Simulation summary

Task: estimate the r2SCAN+rVV10 result for the band of the torsion of OH bonded to Hf (one mode per cell) at the reacting site after the step O-Hf(NEtMe)(OH)2* + H2O → O-Hf(OH)3* + HNEtMe (earlier: Hf(NEtMe)4 binds at O-H and loses NEtMe as HNEtMe, then H2O replaces the grafted group's NEtMe with OH, releasing HNEtMe (twice)) on (101) surface of α-cristobalite SiO2 with 4.9 Q³ silanols/nm² (1.6 nm² cell) (remark: such values missed their lab check in r2SCAN+rVV10; the product may have lower forms; less sure, as it couples to atoms that were held).
Answer: harmonic normal-mode frequency 453 cm^-1 and harmonic vibrational frequency upon H-to-D isotopic substitution 347 cm^-1